DFT results

| Compound | Case | Functional | Remark | Result |
|---|---|---|---|---|
| HfO₂:Ce (12.5 cat%) in the monoclinic P21/c phase | clamped to the polar phase's (001) plane at -2% biaxial strain, in its own lowest orientation, one quasi-random Hf28Ce4O64 cell | r2SCAN+rVV10 | not checked against measurements; the monoclinic phase is strongly distorted | calculated bandgap energy (counting any defect levels) 2.56 eV |
| H/GaN(0001) | reaction AlCH3(g) + H* → AlH(CH3)* (insertion in a surface bond) at a surface Ga atom, H on three top atoms in four, 1.05 nm² cell | rev-vdW-DF2//r2SCAN+rVV10 | not checked against measurements | precursor-state adsorption energy before reaction (negative = bound) -2.63 eV; reaction energy ΔE, separated reactants → product -2.12 eV |
| reaction [Cu(H₂O)₆]²⁺ + C₁₀H₈N₂ ⇌ [Cu(C₁₀H₈N₂)(H₂O)₄]²⁺ + 2 H₂O in aqueous solution | ligand, in any protonation state: 2,2′-bipyridine | ωB97M-V/SMD//B3LYP-D4 with no outer waters | this method missed its lab check; the method's mean absolute error on like measurements is 9.3 log units | log10 K_assoc at T = 25 °C 15.4; standard reaction Gibbs energy at 25 °C -87.9 kJ mol⁻¹ |
| a-Ga-Zn-O (cation ratio Ga:Zn = 5:1) | Ga atom (bonded to 4 O; 3.26 Å from the defect) at interstitial H (charge -1; as a hydroxyl; nearest metals Ga at 2.3 Å, Ga at 2.4 Å, Ga at 2.6 Å, Zn at 2.7 Å and Ga at 3.1 Å) | HSE06 on r2SCAN geometries | such values missed their lab check; a learned potential made the glass; metals trap two of the electrons | ⁷¹Ga quadrupole coupling constant (C_Q) 20.9 MHz |